First-principles data

Sr₈AgZn₂ intermetallic in Cm, No. 8 by r2SCAN => electrons per atom (filled shells, Ag 4d) 9.9, band centre from the Fermi level (filled shells, Ag 4d) -4.89 eV, electrons per atom (filled shells, Zn 3d) 10, band centre from the Fermi level (filled shells, Zn 3d) -7.26 eV
La₅Ni₂Sn intermetallic in I4/mcm, No. 140 by r2SCAN => electrons per atom (filled shells, La 5d) 2.3, band centre from the Fermi level (filled shells, La 5d) -1.60 eV, electrons per atom (filled shells, La 4f) 0.2, band centre from the Fermi level (filled shells, La 4f) -1.27 eV, electrons per atom (filled shells, Ni 3d) 8.8, band centre from the Fermi level (filled shells, Ni 3d) -1.92 eV
Y₂RhB₁₀ (yttrium rhodium boride) in Pbam, No. 55 by r2SCAN => electrons per atom (filled shells, Y 4d) 1.7, band centre from the Fermi level (filled shells, Y 4d) -4.18 eV, electrons per atom (filled shells, Rh 4d) 8.0, band centre from the Fermi level (filled shells, Rh 4d) -3.64 eV, electrons per atom (filled shells, B 2p) 2.5, band centre from the Fermi level (filled shells, B 2p) -5.24 eV
YRh3Sn2 in P6mm by r2SCAN => electrons per atom (filled shells, Sn 5p) 2.6, band centre from the Fermi level (filled shells, Sn 5p) -3.65 eV
RaHgAs₂O₇ in P1̄, No. 2 by r2SCAN => electrons per atom (filled shells, O 2p) 5.0, band centre from the valence band top (filled shells, O 2p) -2.68 eV
C₁₃H₁₃O₅PW in P1̄, No. 2 by r2SCAN+rVV10 => electrons per atom (filled shells, W 5d) 5.2, band centre from the valence band top (filled shells, W 5d) -2.20 eV, electrons per atom (filled shells, H 1s) 0.7, band centre from the valence band top (filled shells, H 1s) -5.19 eV, electrons per atom (filled shells, C 2p) 2.7, band centre from the valence band top (filled shells, C 2p) -4.86 eV
BaSn2F6 in C2/c by r2SCAN => electrons per atom (filled shells, F 2p) 5.7, band centre from the valence band top (filled shells, F 2p) -3.69 eV
Sr₂ZrIr₄Ge₃ (strontium zirconium iridium germanide) in P4̄m2, No. 115 by r2SCAN => electrons per atom (filled shells, Zr 4d) 3.0, band centre from the Fermi level (filled shells, Zr 4d) -2.99 eV, electrons per atom (filled shells, Ir 5d) 8.2, band centre from the Fermi level (filled shells, Ir 5d) -2.93 eV, electrons per atom (filled shells, Ge 4s) 1.5, band centre from the Fermi level (filled shells, Ge 4s) -9.49 eV
PtSiBi in R-3m by r2SCAN+rVV10 => electrons per atom (filled shells, Bi 6p) 3.1, band centre from the Fermi level (filled shells, Bi 6p) -2.96 eV
ZrOsP (zirconium osmium phosphide) in P6̄2m, No. 189 by r2SCAN => electrons per atom (filled shells, Zr 4d) 3.2, band centre from the Fermi level (filled shells, Zr 4d) -3.26 eV, electrons per atom (filled shells, Os 5d) 7.0, band centre from the Fermi level (filled shells, Os 5d) -3.10 eV, electrons per atom (filled shells, P 3p) 3.6, band centre from the Fermi level (filled shells, P 3p) -5.40 eV
Ti₂CrCo intermetallic in Fm3̄m, No. 225 by r2SCAN => electrons per atom (filled shells, Ti 3d) 2.9, band centre from the Fermi level (filled shells, Ti 3d) -1.92 eV, electrons per atom (filled shells, Cr 3d) 5.2, band centre from the Fermi level (filled shells, Cr 3d) -2.06 eV, electrons per atom (filled shells, Co 3d) 7.8, band centre from the Fermi level (filled shells, Co 3d) -2.49 eV
RbLaP2S6 in P21/c by r2SCAN+rVV10 => electrons per atom (filled shells, S 3p) 4.6, band centre from the valence band top (filled shells, S 3p) -1.95 eV
SrAu₄Ga₂Sn intermetallic in R3̄m, No. 166 by r2SCAN => electrons per atom (filled shells, Au 5d) 9.6, band centre from the Fermi level (filled shells, Au 5d) -4.91 eV, electrons per atom (filled shells, Ga 4s) 1.5, band centre from the Fermi level (filled shells, Ga 4s) -6.42 eV, electrons per atom (filled shells, Ga 4p) 2.3, band centre from the Fermi level (filled shells, Ga 4p) -3.68 eV
LaHfCo₆B₄ (lanthanum hafnium cobalt boride) in Pmmm, No. 47 by r2SCAN => electrons per atom (filled shells, La 5d) 2.5, band centre from the Fermi level (filled shells, La 5d) -3.40 eV, electrons per atom (filled shells, La 4f) 0.3, band centre from the Fermi level (filled shells, La 4f) -2.02 eV, electrons per atom (filled shells, Hf 5d) 2.9, band centre from the Fermi level (filled shells, Hf 5d) -3.08 eV
MgCuAu₄Al₂ intermetallic in R3̄m, No. 166 by r2SCAN => electrons per atom (filled shells, Cu 3d) 9.8, band centre from the Fermi level (filled shells, Cu 3d) -2.80 eV, electrons per atom (filled shells, Au 5d) 9.7, band centre from the Fermi level (filled shells, Au 5d) -5.58 eV, electrons per atom (filled shells, Al 3p) 2.8, band centre from the Fermi level (filled shells, Al 3p) -4.32 eV
LaTe₂ (lanthanum telluride) in Pma2, No. 28 by r2SCAN+rVV10 => electrons per atom (filled shells, La 5d) 1.9, electrons per atom (filled shells, La 4f) 0.2, band centre from the Fermi level (filled shells, La 4f) -2.09 eV, electrons per atom (filled shells, Te 5s) 1.7, band centre from the Fermi level (filled shells, Te 5s) -11.39 eV, electrons per atom (filled shells, Te 5p) 4.3
Ti₄GaC₂Bi in P6̄m2, No. 187 by r2SCAN => electrons per atom (filled shells, C 2p) 3.4, band centre from the Fermi level (filled shells, C 2p) -3.68 eV, electrons per atom (filled shells, Bi 6s) 1.7, band centre from the Fermi level (filled shells, Bi 6s) -12.10 eV, electrons per atom (filled shells, Bi 6p) 3.5
V₃Mn₈In intermetallic in P3m1, No. 156 by r2SCAN => electrons per atom (filled shells, V 3d) 3.9, band centre from the Fermi level (filled shells, V 3d) -1.48 eV, electrons per atom (filled shells, Mn 3d) 5.7, band centre from the Fermi level (filled shells, Mn 3d) -2.98 eV, electrons per atom (filled shells, In 5s) 1.3, band centre from the Fermi level (filled shells, In 5s) -6.64 eV
NiRhBi6 in C2/m by r2SCAN+rVV10 => electrons per atom (filled shells, Ni 3d) 8.9, band centre from the Fermi level (filled shells, Ni 3d) -2.24 eV, electrons per atom (filled shells, Rh 4d) 8.4, band centre from the Fermi level (filled shells, Rh 4d) -2.71 eV, electrons per atom (filled shells, Bi 6s) 1.8, band centre from the Fermi level (filled shells, Bi 6s) -11.09 eV
MnAu₄ intermetallic in I4/mmm, No. 139 by r2SCAN => electrons per atom (filled shells, Mn 3d) 5.5, band centre from the Fermi level (filled shells, Mn 3d) -3.33 eV, electrons per atom (filled shells, Au 5d) 9.8, band centre from the Fermi level (filled shells, Au 5d) -4.48 eV
Sc2Mn3Ge in Ama2 by r2SCAN => electrons per atom (filled shells, Ge 4p) 3.6, band centre from the Fermi level (filled shells, Ge 4p) -3.36 eV
CaNi₂As₂ (calcium nickel arsenide) in I4/mmm, No. 139 by r2SCAN => electrons per atom (filled shells, Ni 3d) 9.0, band centre from the Fermi level (filled shells, Ni 3d) -2.07 eV, electrons per atom (filled shells, As 4s) 1.7, band centre from the Fermi level (filled shells, As 4s) -12.10 eV, electrons per atom (filled shells, As 4p) 4.0, band centre from the Fermi level (filled shells, As 4p) -4.41 eV
Rb3NpSb2Te6 in C2/m by r2SCAN+rVV10 => electrons per atom (filled shells, Rb 4p) 6.0, band centre from the valence band top (filled shells, Rb 4p) -11.54 eV, electrons per atom (filled shells, Np 6d) 1.9, electrons per atom (filled shells, Np 5f) 4.2, band centre from the valence band top (filled shells, Np 5f) -0.32 eV, electrons per atom (filled shells, Sb 5s) 2.0
Sc₂ZrNi₂ intermetallic in P4/mbm, No. 127 by r2SCAN => electrons per atom (filled shells, Sc 3d) 1.8, band centre from the Fermi level (filled shells, Sc 3d) -1.61 eV, electrons per atom (filled shells, Zr 4d) 3.4, band centre from the Fermi level (filled shells, Zr 4d) -1.86 eV, electrons per atom (filled shells, Ni 3d) 8.8, band centre from the Fermi level (filled shells, Ni 3d) -2.18 eV
Ca₃Zn₂Ga₃ intermetallic in Cmcm, No. 63 by r2SCAN => electrons per atom (filled shells, Zn 3d) 10, band centre from the Fermi level (filled shells, Zn 3d) -7.28 eV, electrons per atom (filled shells, Ga 4s) 1.5, band centre from the Fermi level (filled shells, Ga 4s) -6.03 eV, electrons per atom (filled shells, Ga 4p) 3.2, band centre from the Fermi level (filled shells, Ga 4p) -1.78 eV
LiMg₆ScO₈ (lithium magnesium scandium oxide) in P4/mmm, No. 123 by r2SCAN => electrons per atom (filled shells, Sc 3d) 1.3, band centre from the valence band top (filled shells, Sc 3d) -2.79 eV, electrons per atom (filled shells, O 2p) 5.4, band centre from the valence band top (filled shells, O 2p) -1.95 eV
LaAlGe (lanthanum aluminum germanide) in P6₃/mmc, No. 194 by r2SCAN => electrons per atom (filled shells, Ge 4s) 1.2, band centre from the Fermi level (filled shells, Ge 4s) -9.67 eV, electrons per atom (filled shells, Ge 4p) 3.0, band centre from the Fermi level (filled shells, Ge 4p) -3.37 eV
Ag₅Ga₄ intermetallic in Immm, No. 71 by r2SCAN => electrons per atom (filled shells, Ag 4d) 9.8, band centre from the Fermi level (filled shells, Ag 4d) -5.24 eV, electrons per atom (filled shells, Ga 4s) 1.3, band centre from the Fermi level (filled shells, Ga 4s) -6.00 eV, electrons per atom (filled shells, Ga 4p) 2.2, band centre from the Fermi level (filled shells, Ga 4p) -4.00 eV
Cd(HSO₄)₂ in P2₁/c, No. 14 by r2SCAN+rVV10 => electrons per atom (filled shells, Cd 4d) 10, band centre from the valence band top (filled shells, Cd 4d) -5.70 eV, electrons per atom (filled shells, H 1s) 0.4, band centre from the valence band top (filled shells, H 1s) -8.43 eV, electrons per atom (filled shells, S 3p) 1.3, band centre from the valence band top (filled shells, S 3p) -6.22 eV
BaMgInAl₂ intermetallic in Imm2, No. 44 by r2SCAN => electrons per atom (filled shells, Al 3p) 2.6, band centre from the Fermi level (filled shells, Al 3p) -2.35 eV
LaRhIrSi₂ (lanthanum rhodium iridium silicide) in I4̄m2, No. 119 by r2SCAN => electrons per atom (filled shells, Ir 5d) 8.0, band centre from the Fermi level (filled shells, Ir 5d) -3.73 eV, electrons per atom (filled shells, Si 3p) 2.7, band centre from the Fermi level (filled shells, Si 3p) -4.06 eV
LiMnIO₆ in P312, No. 149 by r2SCAN => electrons per atom (filled shells, Mn 3d) 4.8, band centre from the valence band top (filled shells, Mn 3d) -2.95 eV, electrons per atom (filled shells, I 5p) 1.4, band centre from the valence band top (filled shells, I 5p) -6.36 eV, electrons per atom (filled shells, O 2p) 4.9, band centre from the valence band top (filled shells, O 2p) -2.69 eV